DFT results

At the transition-state theory on r²SCAN+rVV10 level, the reaction Mo(CO)6 → Mo(CO)5* + CO* at a full inhibitor layer of trimethoxy(propyl)silane (bound by Si(nPr)(OMe)3 → SiC5H13O2* + CH3O*; 1.7 per nm²) on bare TiN(100) (1.78 nm² cell, gas at 10 Pa) (remark: not checked against measurements; an unconfirmed saddle; with estimated vibrations) shows a log10 of the frequency factor for reaction of the adsorbed molecule in s⁻¹ at 250 °C of 13.1 and a log10 of the rate constant from the adsorbed state in s⁻¹ at 250 °C of 5.1. According to optB88-vdW//r²SCAN+rVV10, the reaction CoCp2 → C10H9Co* + H* (by C-H scission; CoCp2 = bis(cyclopentadienyl)cobalt) at a full inhibitor layer of acetylacetone (enol) (bound by Hacac → C5H7O2* + ½ H2; 2.5 per nm²) on pristine Ru(0001) (1.57 nm² supercell) (remark: not checked against measurements; an unconfirmed saddle; the inhibitors move aside, over an unknown barrier) has an ETS − E(separated reactants) of -0.05 eV, a ΔE‡ (from the adsorbed state) of 1.06 eV and an inhibitor-induced shift in transition-state energy (inhibited minus uninhibited surface, each at its best site) of 1.23 eV. At the optB88-vdW//r²SCAN+rVV10 level, tricarbonyl(trimethylenemethane)ruthenium adsorbed on pristine Cu(111) (0.88 nm² supercell) (remark: not checked against measurements; a lower, reacted state exists) shows a non-dissociative adsorption energy (negative if bound) of -0.20 eV. At the transition-state theory on r²SCAN+rVV10 level, MoO2Cl2 adsorbed on a full inhibitor layer of butanethiol (bound by BuSH + OH* → C4H9S* + H2O; 3.8 per nm²) on hydroxyl-covered (-111) face of monoclinic-phase HfO2 with 2.3 singly coordinated and 2.3 bridging OH species per nm² (at a gas pressure of 10 Pa, in a 1.31 nm² simulation cell) (remark: not checked against measurements; with estimated vibrations) shows a base-10 logarithm of the equilibrium fractional coverage of the intact adsorbate at 400 °C, without reactions of -4.9.